Calculated properties

Compound; Space group; System; Functional; Remark; Result
CdAlAsSe; R3m; arsenic-on-selenium antisite; DD-RSH-CAM; further charges may be stable; "(+1/0) CTL above the VBM 0.08 eV; (+1/0) CTL below the CBM 2.26 eV; (0/−1) CTL above the VBM 0.77 eV; (0/−1) CTL below the CBM 1.57 eV"
Ca5Ga6O14 (calcium gallium oxide); Cmc21; oxygen self-interstitial; r2SCAN with HSE06 band edges; -; "(−1/−2) CTL above the VBM 2.45 eV; (−1/−2) CTL below the CBM 2.45 eV"
AgHg2AlTe4 (silver mercury aluminum telluride); I-42m; aluminum-on-mercury antisite; DFT-HSE06; -; "(+1/0) CTL above the VBM 0.97 eV; (+1/0) CTL below the CBM 0.00 eV"
beta-tricalcium dinitride; -; vacant nitrogen site; r2SCAN with HSE06 band edges; further charges may be stable; "(+2/+1) CTL above the VBM 0.95 eV; (+2/+1) CTL below the CBM 0.76 eV; (+1/0) CTL above the VBM 1.70 eV; (+1/0) CTL below the CBM 0.02 eV"
Ag2CuAsO4; P1; substitutional magnesium impurity at the copper site; DFT-HSE06; -; "(+1/0) CTL above the VBM 0.99 eV; (+1/0) CTL below the CBM 0.11 eV"
Ge3Te2Se; P-3m1; vacant tellurium site; DFT-HSE06; further charges may be stable; "(+2/0) CTL above the VBM 0.23 eV; (+2/0) CTL below the CBM 0.19 eV"
CaSi(BO3)2; R-3; P on Si's site; DFT-HSE06; -; "(+1/−1) CTL above the VBM 5.39 eV; (+1/−1) CTL below the CBM 2.46 eV"
ordered Hf0.5Zr0.5O2; Pc; substitutional titanium impurity at the hafnium site complexed with a substitutional magnesium impurity at the hafnium site, long-range-ordered alloy; DFT-HSE06; -; "(0/−2) CTL above the VBM 1.13 eV; (0/−2) CTL below the CBM 4.45 eV; (−2/−3) CTL above the VBM 4.12 eV; (−2/−3) CTL below the CBM 1.47 eV; (−3/−4) CTL above the VBM 5.38 eV; (−3/−4) CTL below the CBM 0.21 eV"
monoclinic ZrO2; P21/c; F on O's site next to Y on Zr's site; DFT-HSE06; -; "(+1/0) CTL above the VBM 0.27 eV; (+1/0) CTL below the CBM 4.94 eV; (0/−1) CTL above the VBM 5.18 eV; (0/−1) CTL below the CBM 0.03 eV"
YAB (YAl3(BO3)4); R32; Zr on Y's site; r2SCAN with HSE06 band edges; -; "(+1/0) CTL above the VBM 4.74 eV; (+1/0) CTL below the CBM 2.63 eV; (0/−1) CTL above the VBM 6.46 eV; (0/−1) CTL below the CBM 0.91 eV; (−1/−2) CTL above the VBM 6.52 eV; (−1/−2) CTL below the CBM 0.85 eV"
beta-LiAsSe2; -; selenium-on-arsenic antisite; r2SCAN with HSE06 band edges; -; "(+1/0) CTL above the VBM 0.54 eV; (+1/0) CTL below the CBM 0.74 eV; (0/−1) CTL above the VBM 0.61 eV; (0/−1) CTL below the CBM 0.67 eV"
Ba3Sn2P4 (barium tin phosphide); P21/c; substitutional sulfur impurity at the phosphorus site, site multiplicity 4, Wyckoff letter e, coordinates 0.07 0.68 0.2; DD-RSH-CAM; further charges may be stable; "(+1/−1) CTL above the VBM 1.32 eV; (+1/−1) CTL below the CBM 0.10 eV"
gallium mononitride; -; substitutional carbon impurity at the nitrogen site complexed with a substitutional arsenic impurity at the nitrogen site; DFT-HSE06; -; "(+3/+2) CTL above the VBM 0.09 eV; (+3/+2) CTL below the CBM 3.10 eV; (+2/+1) CTL above the VBM 0.15 eV; (+2/+1) CTL below the CBM 3.04 eV; (+1/0) CTL above the VBM 1.03 eV; (+1/0) CTL below the CBM 2.17 eV"
SrTe2F10; C2/c; substitutional lanthanum impurity at the strontium site; r2SCAN+rVV10 with HSE06 band edges; -; "(+1/−1) CTL above the VBM 4.50 eV; (+1/−1) CTL below the CBM 2.06 eV"
strontium selenite; P21/m; hydrogen interstitial; r2SCAN with HSE06 band edges; -; "(+1/−1) CTL above the VBM 3.16 eV; (+1/−1) CTL below the CBM 1.99 eV"
monoclinic gallia; -; substitutional zinc impurity at the gallium site complexed with a substitutional indium impurity at the gallium site; DFT-HSE06; -; "(+1/0) CTL above the VBM 0.64 eV; (+1/0) CTL below the CBM 3.55 eV; (0/−1) CTL above the VBM 0.94 eV; (0/−1) CTL below the CBM 3.24 eV"